First-principles data

Within DFT (PBEsol), Co2InS2 (I4/mmm) is found to have a mass per unit volume of 5.982 g/cm³, an average distance from each atom to its closest neighbor of 2.382 Å, a cell parameter a of 3.626 Å and a mean Co–neighbor distance (4 nearest neighbors) of 2.176 Å.
Within r2SCAN meta-GGA, ordered Sc0.5In0.5N (P-4m2) (1 + 1 superlattice) is found to have a mass per unit volume of 5.172 g/cm³, an average distance from each atom to its closest neighbor of 2.123 Å, a cell parameter a of 3.515 Å, a lattice parameter c of 4.881 Å, a mean In–neighbor distance (4 nearest neighbors) of 2.174 Å and a mean Sc–neighbor distance (4 nearest neighbors) of 2.106 Å.